Calculated properties

Ta(CH₃)₃Cl₂_ad → Ta(CH₃)₂Cl₂_ad + CH₃_ad on Ta-precovered Al₃Ta(110) (Al-term., 17.9 Ta_ad/nm²), slab area 1.4 × 10⁻¹⁴ cm² per cell
functional: r2SCAN+rVV10//rev-vdW-DF2
remark: the same calculation in rev-vdW-DF2 missed its lab check on clean surfaces' barriers; DFT didn't follow the whole path; further bonds break past the saddle
saddle-point energy with respect to the gaseous reactant: -5.98 eV

amorphous ternary oxide containing indium and gallium in a mole ratio of 2 to 1, In atom (bonded to 6 O at 2.13 to 2.29 Å), no defects, quench #6
functional: r2SCAN with semicore states
remark: such values missed their lab check, which had only other elements; a learned potential made the glass
¹¹⁵In quadrupole coupling C_Q (eQV_zz/h): -109 MHz

amorphous ternary oxide containing indium and gallium in a mole ratio of 1 to 2, O atom (bonded to 1 In and 3 Ga at 1.90 to 2.26 Å), no defects, quench #6
functional: LAK on r2SCAN geometries
remark: such values missed their lab check; a learned potential made the glass; the sign means little, as η is near 1
¹⁷O NMR quadrupolar coupling parameter C_Q: 1.53 MHz

In(CH₃)F₂ + HF → InF₃ + CH₄ TS (protolysis, gas phase), singlet reaction channel
functional: ωB97X-D3(BJ)
r_H–C (forming bond): 1.41 angstrom
H–C Mayer bond order (forming bond): 0.45

sixfold-coordinated site on the α-AlF₃ (01-12) surface, ligand transfer F* + AlH(CH3)2 → H* + AlF(CH3)2, which hands H to a top Al atom (originally bonded to 6 F), periodic surface cell, 1.92 nm² in area
functional: HSE06-D3(BJ)//r2SCAN+rVV10
remark: not checked against measurements
adsorption energy E_ads prior to reaction, with negative values for exothermic adsorption: -2.47 eV
ΔE (separated reactants → separated products): -0.02 eV
energy of the adsorbed product state with respect to the separated reactants: -2.75 eV
desorption energy of the product molecule: 2.74 eV

AlN(0001), with three F for every four top Al atoms, Al atom (bonded to 2 C and Cl, and to F of the surface) of intact adsorbed AlMe2Cl, coverage 1.00 per nm²
functional: r2SCAN ΔSCF on r2SCAN+rVV10 geometries
remark: not checked against measurements; the slab has an unscreened polarization field; at best metastable, as a reacted form is lower; a bond of the surface opens
shift in Al 2p3/2 binding energy from that of Al bonded to 2 C and Cl in gas-phase dimethylaluminum chloride (DMAC): 0.71 eV
initial-state contribution to the Al 2p3/2 core-level shift relative to Al bonded to 2 C and Cl in gaseous AlMe2Cl: 1.90 eV
ΔEFS for Al 2p3/2 relative to Al bonded to 2 C and Cl in gaseous AlMe2Cl: -1.19 eV

Ca-substituted wurtzite ZnS (8.33% cation-site substitution), σ = 0, monodomain, single SQS configuration, Zn₄₄Ca₄S₄₈
functional: GGA-PBEsol
remark: not checked against measurements
piezoelectric charge coefficient (d33): 8.0 pm/V
piezoelectric charge coefficient (d31): -3.4 pm/V
piezoelectric charge coefficient (d15): -4.8 pm/V
d33,f with in-plane substrate clamping, along c: 4.93 pm/V

gas-phase formation of NbH₄F and HF from NbH₃F₂ and H₂ by protonolysis
functional: collision-limit rate theory on ωB97M-V//ωB97X-D3(BJ)
remark: this method missed its lab check on rates; no saddle was found, and the real rate may be far lower
log10 of the upper-bound bimolecular rate constant in cm³/(molecule·s) at 100 °C (high-pressure limit): -38.0
log10 of the upper-bound bimolecular rate constant in cm³/(molecule·s) at 200 °C (high-pressure limit): -31.5
log10 of the upper-bound bimolecular rate constant in cm³/(molecule·s) at 300 °C (high-pressure limit): -27.3
log10 of the upper-bound bimolecular rate constant in cm³/(molecule·s) at 400 °C (high-pressure limit): -24.3